DFT results

- gaseous LaCp2(SiH3), name: bis(cyclopentadienyl)(silyl)lanthanum: ωB97M-V//ωB97X-D3(BJ) contribution of silicon 3p atomic orbitals to the molecular orbital that loses an electron on vertical ionization 58 %, contribution of lanthanum 5d atomic orbitals to the molecular orbital that loses an electron on vertical ionization 16 %, contribution of hydrogen 1s atomic orbitals to the molecular orbital that loses an electron on vertical ionization 10 %, contribution of silicon 3s atomic orbitals to the molecular orbital that loses an electron on vertical ionization 6 %, contribution of lanthanum 6s atomic orbitals to the molecular orbital that loses an electron on vertical ionization 4 %, hole-orbital RMS radius (vertical ionisation) 1.8 angstrom